DFT results

According to phonons alone in r2SCAN, at 300 K, LiZr3N4 (I4/mmm, tetragonal) has a mean free path of electrons at 300 K in r2SCAN of 8.4 nm.

At the r²SCAN level, PaIrGa2 (Cmcm, orthorhombic) shows an energy of formation of -0.71 eV per atom.

At the r²SCAN level, Re2Os5C (P-6m2) shows an energy of formation of -0.01 eV per atom.

At the r²SCAN level, LiCuBr2 (I-42d, tetragonal) shows a calculated band gap of 2.18 eV.